First-principles data

* few-layer MoS2 (N = 6) with AbA BcB AbA CaC AbA BcB stacking, stacking listed bottom to top, anions in uppercase: optB86b-vdW (remark: not checked against measurements) interlayer distance between the facing atomic planes of layers 1 and 2 from the bottom 3.037 Å, interlayer distance between the facing atomic planes of layers 2 and 3 from the bottom 3.035 Å, interlayer distance between the facing atomic planes of layers 3 and 4 from the bottom 3.036 Å, interlayer distance between the facing atomic planes of layers 4 and 5 from the bottom 3.036 Å, interlayer distance between the facing atomic planes of layers 5 and 6 from the bottom 3.038 Å
* OH-terminated anatase TiO2(001) (4.7 terminal OH nm⁻²), Ti atom (in HI2OTi; bonded to O and 2 I, and to 2 O of the surface) of the adsorbed product of the step O-TiI3* + H2O → O-TiI2(OH)* + HI (earlier: TiI4 binds at O-H and loses I as HI), θ = 0.78 nm⁻²: r2SCAN ΔSCF on r2SCAN+rVV10 geometries (remark: its lab check passed, but had no case like this; the real surface's full reconstruction is left out; its calibration, in a metal, may not carry over; the product may have lower forms; less sure for a transition metal in a compound) BE(Ti 2p3/2) relative to E_vac of the surface prior to adsorption (single-line experimental calibration) 462.67 eV
* Si dangling bond with back-bonds to two Si and one O near the interface between SiO2 and Si0.75Ge0.25(001) pseudomorphic to Si, 0.7 Å into the Si0.75Ge0.25 from interface 2, total charge 0, reaction: Si• + H2O → Si-OH + H: r2SCAN + transition-state theory with a kT/h prefactor (remark: one path at one site in one model; the bonds that change differ from those named; the released atom ends up bonded, not free; only one step of a longer route, starting from an intermediate; not checked against measurements) zero-point-corrected log10 of the reverse reaction rate in s⁻¹ at 125 °C 0.4, zero-point-corrected log10 of the reverse reaction rate in s⁻¹ at 400 °C 5.7
* amorphous In-Zn-O with In:Zn = 1:3, O atom (bonded to 1 In and 3 Zn; to 1 In and 2 Zn without the defect; 2.96 Å from the defect) at an O vacancy holding one H (charge +1; as H on metal; the missing O was bonded to 4 Zn; nearest metals Zn at 1.9 Å, Zn at 2.0 Å, Zn at 2.0 Å, Zn at 3.0 Å and Zn at 3.5 Å): HSE06 on r2SCAN geometries (remark: such values missed their lab check; a learned potential made the glass) ¹⁷O quadrupole coupling constant (C_Q) 4.84 MHz
* amorphous oxide with a metal composition of In:Ga:Zn = 3:1:2, O atom (bonded to 2 In, 1 Ga and 1 Zn; 3.94 Å from the defect) at an O vacancy (charge 0; the missing O was bonded to 3 In; nearest metals In at 1.9 Å, In at 1.9 Å, In at 2.3 Å, Zn at 3.5 Å and Zn at 3.5 Å): r2SCAN (remark: such values missed their lab check; a learned potential made the glass; the sign means little, as η is near 1) ¹⁷O quadrupole coupling constant (C_Q) 4.14 MHz, asymmetry parameter η of the electric field gradient tensor 0.90
* amorphous Ga-Zn-O with Ga:Zn = 1:1, H atom (neighbours Zn at 1.63 Å (which has 4 O), Zn at 1.77 Å (4 O); nearest O at 2.60 and 2.61 Å) at an O vacancy with one H 2.5 Å away (charge -1; as H on metal; the missing O was bonded to 1 Ga and 2 Zn; the metals nearest to the vacant site are Ga at 1.6 Å, Zn at 1.7 Å, Zn at 2.2 Å, Ga at 2.9 Å and Ga at 3.3 Å): r2SCAN (remark: such values missed their lab check, which had only other elements; a learned potential made the glass; metals trap two of the electrons) ²H NMR quadrupolar coupling parameter C_Q 0.070 MHz, asymmetry parameter η of the electric field gradient tensor 0.23
* Ga2O3 analogue of monolayer α-In2Se3, in a form that is polar, but stacked as AbBaC, on the polar form's lattice: PBEsol (remark: not checked against measurements) total-energy difference E − E(polar) 3.61 meV per 5-atom cell
* theta-TaN(0001) terminated by Ta, ordered monolayer of the carboxylic acid C19H38O2 (R-COOH → RCOO* + ½ H2, R = octadecyl), 2-molecule cell, 3.84 molecules/nm²: rev-vdW-DF2 (remark: this kind of calculation missed its lab check; such tilts were far too large; a carboxylate has bent over, and binds through its carbon too; a packing with broken molecules is lower, so the layer may not last) average tail tilt angle from the surface normal 47 °